compound, space group, case, functional, remark, result, experiment
SrAu2Se2, C2/c, -, LDA, doubtful: it includes the strain energy of another functional's geometry, formation energy from the elements -0.71 eV atom⁻¹, -
WMoRu5Ag, Amm2, +1.6% biaxial strain in the (001) plane, r²SCAN, -, "total energy per atom referenced to zero strain 11.31 meV atom⁻¹; average in-plane normal stress (+ tensile, − compressive) 8.016 GPa", -
Cd2PtSn, Cmc21, -, r²SCAN, -, electronic density of states near the Fermi level (within about 0.2 eV) 0.340 states/eV per atom, -
Cd3Hg2ZnS6, P3m1, -, HSE06, -, calculated band gap 1.29 eV, -
ZrVS2Se2, P-6m2, on the lattice of MoVS2Se2, r²SCAN, -, net magnetic moment μ 0.15 μ_B/atom, -
ZrPt3SSe7, Cm, -, HSE06, -, calculated band gap 0.48 eV, -
La3Pd4Cu4, Immm, +0.5% [100] uniaxial strain, HSE06, -, V/N 19.9 Å^3/atom, -
PtAuAs2, P-3m1, -, LDA, without LO-TO splitting, highest optical phonon frequency at Γ 175 cm-1, -
In3Al3As4Bi2, Cm, -, PET-OMAD-S (machine-learned potential), -, compression modulus 50 GPa, -
Ag2B, Immm, at 4 GPa, PBEsol, -, calculated band gap 0.00 eV, -
K2O, P4_2/mnm, -, HSE06, doubtful: it includes the strain energy of another functional's geometry, formation energy from the elements -0.95 eV atom⁻¹, "K2O (anti-fluorite, Fm-3m): formation enthalpy = -86.4 kcal/mol, or -1.25 eV/atom (298 K)"
C5H5NTe3, P-1, +2.4% biaxial (001) strain at constant perpendicular cell length, rVV10, doubtful: the cell isn't fully relaxed, calculated smallest direct gap 0.252 eV, -
C4H4Br2HgN2, C2/c, -, MS-PBEl, doubtful: it includes the strain energy of another functional's geometry, formation energy from the elements -0.01 eV atom⁻¹, -
MgCd2Sc6Al3, C2/m, -, MACE-MPA-0 (machine-learned potential), -, formation energy from the elements -0.33 eV atom⁻¹, -
C4H12Br4FeP, F-43m, -, HISS, doubtful: the result may have an error that comes from the set-up or the analysis, directional harmonic mean hole mass ⟨1/m_h*⟩⁻¹ 1.359 m0, -
PbSnS2, Amm2, +1% biaxial (001) strain at constant perpendicular cell length, rVV10, -, "directional harmonic mean hole mass ⟨1/m_h*⟩⁻¹ 0.244 m0; total energy per atom referenced to zero strain 2.002 meV atom⁻¹; average in-plane normal stress (+ tensile, − compressive) 1.199 GPa", -
MgY3Al2, P4/mmm, -, HSE06, -, lowest q = 0 optical phonon frequency ν_opt (minus sign if imaginary) 100.8 cm-1, -
Ga5Al2As3Sb4, R3m, -, LDA, doubtful: it includes the strain energy of another functional's geometry, formation energy from the elements -0.21 eV atom⁻¹, -
Co3Cu3Bi2, Amm2, -, PET-OMat-S (machine-learned potential), -, V/N 15.6 Å^3/atom, -
Zr2FeGaC, P4/mmm, -, HISS, not the ground state, V/N 16.0 Å^3/atom, -
La2Ni2In, P4/mbm, +3.6% biaxial (100) strain at constant perpendicular cell length, PBEsol, -, "electronic density of states near the Fermi level (within about 0.2 eV) 0.751 states/eV per atom; total energy per atom referenced to zero strain 25.71 meV atom⁻¹; average in-plane normal stress (+ tensile, − compressive) 4.922 GPa", -
C4H20B4Br2N2O6, P-1, at 3 GPa, HSE06+D3(BJ), doubtful, average electron effective mass 8.57 m0, -
LaZrNbO6, P-31c, -, r²SCAN, doubtful, average electron effective mass 2.93 m0, -
InAlPAs, Pmm2, at 3 GPa, PBEsol, doubtful, static dielectric constant ε_0 12.6, -